Calculated properties

At the HSE06-D3(BJ)//r²SCAN+rVV10 level, the reaction Si4H10(g) → Si2H5* + Si2H5* (dissociative adsorption) at two bonded surface atoms (bare Ge and bare Ge) on otherwise H-covered Ge(110) (1.36 nm² cell) (remark: r2SCAN+rVV10 missed its lab check on barriers) shows an E$_{a}$ from the adsorbed state of 0.82 eV, an apparent barrier referenced to separated reactants of -0.09 eV, an E$_{a}$,rev of 2.34 eV and an overall energy barrier (largest rise from any state to a later one) of 0.82 eV.
At the rev-vdW-DF2//r²SCAN+rVV10 level, the reaction O-H* + acetone → O-(acetone·H)* on a-SiO$_{2}$ slab with 4.1 surface OH per nm² (1.45 nm² supercell) (remark: r2SCAN+rVV10 missed its lab check on barriers; one patch of a glass that a learned potential made; the slab has a lower form) shows an activation barrier relative to the adsorbed state of 1.39 eV and a transition-state energy referenced to the reactants at infinite separation of 0.25 eV.
At the HSE06-D3(BJ)//r²SCAN+rVV10 level, the reaction N-H* + Ru(EtCp)2 → N-Ru(EtCp)* + EtCpH (Ru(EtCp)2 = bis(ethylcyclopentadienyl)ruthenium) at a full inhibitor layer of HCOOH (bound by HCOOH + NH2* → CHO2* + NH3; 4.3 per nm²), less one molecule per cell, on amorphous Si$_{3}$N$_{4}$ film surface with NH$_{2}$ and NH site densities of 4.3 and 4.3 nm⁻², respectively (1.16 nm² supercell) (remark: not checked against measurements; an unconfirmed saddle; crowded by its periodic images; its edge-sharing tetrahedra may be unusually reactive; one patch of a glass that a learned potential made; the slab has a lower form) shows an activation barrier relative to the adsorbed state of 3.10 eV.
At the r²SCAN+rVV10 level, the etch step *PtF4 + *F → PtF5(g) (the Pt is an adatom, and takes F from the terrace) on Pt(111) with 8.4×10¹⁴ cm⁻² F adsorbed on the terrace (1.07 nm² surface cell) (remark: not checked against measurements; a higher saddle may lie on the way; its electronic state is in doubt) shows a kinetic barrier of 0.79 eV and a reverse barrier height referenced to the adsorbed products of 0.49 eV.